Computed values

Task: estimate the PET-OMAD-S (machine-learned potential) result for W2GeSi3 [Amm2, orthorhombic] (+1.5% biaxial strain parallel to (100)).
Answer: energy relative to the unstrained cell 9.602 meV/atom and mean in-plane stress, positive in tension 7.188 GPa

Q: What does r2SCAN+D3(BJ) give for W2Se3S [Pm, monoclinic]?
A: The calculated band gap is 1.10 eV.